DFT results

- amorphous InGaZnO$_{4}$ cooled from the melt at 270 K/ps, O atom (bonded to 2 In and 2 Zn; to 2 In and 1 Zn without the defect; 2.42 Å from the defect) at interstitial H (charge -1; as a hydroxyl; nearest metals Zn at 2.4 Å, Zn at 2.4 Å, In at 2.5 Å, Ga at 2.6 Å and In at 2.6 Å): LAK on r2SCAN geometries (remark: such values missed their lab check; a learned potential made the glass; metals trap two of the electrons, and in HSE06 such forms are almost never as stable as charge +1) oxygen-17 quadrupolar coupling C_Q 2.28 MHz